Computed values

HSE06 predicts that Ti₃ZnO in P6₃/mmc, #194 has an average volume per atom of 13.6 A^3/atom.

r2SCAN+D3(BJ) predicts that ZrTaS₄ in Cm, #8 has a ΔEf of -1.42 eV atom⁻¹.